Calculated properties

compound & space group & case & theory & remark & E$_{ads}$ per F atom (vs. ½ F$_{2}$, negative = exothermic, ZPE excluded) [eV] \\
\hline
orthorhombic TiSi$_{2}$ (titanium disilicide) & Fddd & isolated 1.7 nm thick (001) slab, a < b < c, 8 atomic layers thick, ordered F adlayer on the top surface at 5.1 atoms/nm² & r²SCAN & not checked against measurements & -4.68 \\
orthorhombic NiSi (nickel monosilicide) & Pnma & isolated 1.17 nm thick (010) slab, 7 atomic layers thick, top surface covered by an ordered fluorine overlayer at 3.5 atoms nm⁻² & PBEsol on rescaled r2SCAN geometries & not checked against measurements & -4.22 \\
cubic Mo (molybdenum) & Im-3m & isolated 0.63 nm thick (100) slab, 4 atomic layers thick, top surface covered by an ordered fluorine overlayer at 10.1 atoms nm⁻² & RPBE on rescaled r2SCAN geometries & not checked against measurements & -4.02 \\
NiAl & Pm-3m & free-standing 3.04 nm thick (110) film, 15 atomic layers, with 8.6 F atoms/nm² adsorbed in an ordered layer on the top face & RPBE on rescaled r2SCAN geometries & not checked against measurements & -3.45 \\
cubic CoSi$_{2}$ (cobalt disilicide) & Fm-3m & isolated 0.75 nm thick (110) slab, 4 atomic layers thick, top surface covered by an ordered fluorine overlayer at 5 atoms nm⁻² & r²SCAN & not checked against measurements & -3.89 \\